DFT results

formula & case & theory & remark & result \\
\hline
α-cristobalite SiO2(101) with 4.9 single silanols per nm² & reaction O-SiH2(NEt2)* → O-SiH3* + EtN=CHMe (β-hydride elimination; following O-H* + SiH2(NEt2)2 → O-SiH2(NEt2)* + HNEt2; the grafted Si is bonded to one O of the surface), 1.63 nm² cell & transition-state theory on rev-vdW-DF2//r2SCAN+rVV10 & not checked against measurements; a lower path may exist & log10 k (k in s⁻¹) at 100 °C -20.7; log10 k (k in s⁻¹) at 200 °C -13.7; log10 k (k in s⁻¹) at 300 °C -9.1; log10 k (k in s⁻¹) at 400 °C -5.8 \\
hydroxylated α-Al2O3(0001) with 15.3 bridging OH/nm² & reaction O-MoF5* + H2O → O-MoF4(OH)* + HF (co-reactant's ligand exchange; following O-H* + MoF6 → O-MoF5* + HF; the grafted Mo is bonded to one O of the surface), 1.37 nm² cell & transition-state theory on r2SCAN+rVV10 & this method missed its lab check on barriers; the saddle may be that of another motion & log k (base 10, s⁻¹) referenced to the adsorbed state, T = 300 °C 4.4; log k (base 10, s⁻¹) referenced to the adsorbed state, T = 400 °C 5.2 \\
Si(100)-(2×1), with one H on each dimer atom & etch step (*O)2(*SiH)SiF + HF(g) + H2O(g) → (*O)2SiF2 + *SiH2 + H2O(g) (HF breaking the Si-Si dimer bond, with H2O as the proton's relay; O inserted in two of its back bonds), 1.18 nm² cell & transition-state theory on HSE06-D3(BJ)//r2SCAN+rVV10 & r2SCAN+rVV10 missed its lab check on barriers & common logarithm of the elementary-step rate constant in s⁻¹ at 25 °C, referenced to the adsorbed state -9.1; common logarithm of the elementary-step rate constant in s⁻¹ at 250 °C, referenced to the adsorbed state -0.7; common logarithm of the elementary-step rate constant in s⁻¹ at 600 °C, referenced to the adsorbed state 3.7 \\
H-covered Si(001)-2×1 & reaction H* + H* → H2(g) (recombinative desorption) at the two atoms of one dimer (Si-H and Ge-H), 2.36 nm² cell & transition-state theory on HSE06-D3(BJ)//r2SCAN+rVV10 & r2SCAN+rVV10 missed its lab check on barriers; a higher saddle may lie on the way; other bonds change too; the surface rearranged as it relaxed & log10 k (k in s⁻¹) at 400 °C -3.1; log10 k (k in s⁻¹) at 600 °C 0.7; log10 k (k in s⁻¹) at 800 °C 3.1; log10 k (k in s⁻¹) at 1000 °C 4.8 \\
NH2/NH-terminated β-Si3N4(0001) (6.0 NH2 nm⁻², 6.0 NH nm⁻²) & reaction N-H* + ZrCl4 → N-ZrCl3* + HCl (first ligand exchange), 1.50 nm² cell & transition-state theory on r2SCAN+rVV10 & this method missed its lab check on barriers; a higher saddle may lie on the way; other bonds change too; the products lie above the transition state & log k (base 10, s⁻¹) referenced to the adsorbed state, T = 100 °C -0.3; log k (base 10, s⁻¹) referenced to the adsorbed state, T = 200 °C 2.5; log k (base 10, s⁻¹) referenced to the adsorbed state, T = 300 °C 4.4; log k (base 10, s⁻¹) referenced to the adsorbed state, T = 400 °C 5.7 \\